[HSE06 hybrid DFT] Ir3 Mo1 Ti4 (I4/mmm): calculated band gap = 0.00 eV
[DFT (PBEsol)] Ni1 Sn4 (I4/mmm), +1.2% isotropic strain within the (001) plane: calculated band gap = 0.00 eV